Computed values

Q: What does DFT-r2SCAN give for Sc3MgRh4 (space group R-3m)?
A: The Sc–Rh nearest-neighbor distance is 2.70 Å and the Mg–Rh nearest-neighbor distance is 2.76 Å.

Task: estimate the r²SCAN+rVV10 result for CaYAgTe3 (space group P21/m).
Answer: E_f -1.36 eV atom⁻¹

Q: What does r²SCAN+rVV10 give for LiBC2O4F2·2H2O (space group P2_1/c)?
A: The number of electrons in occupied 2p states per O atom is 4.8, the O 2p-band center vs. VBM (occupied states) is -3.51 eV, the number of electrons in occupied 2p states per F atom is 5.5 and the F 2p-band center vs. VBM (occupied states) is -4.06 eV.

Task: estimate the r²SCAN+SOC result for C10H14 (space group P2_1/c).
Answer: hole-band spin splitting 0.00 meV, linear-in-k valence-band spin-splitting parameter 0.00 eV Å, conduction-band spin splitting 0.00 meV and conduction-band spin-splitting coefficient α 0.00 eV Å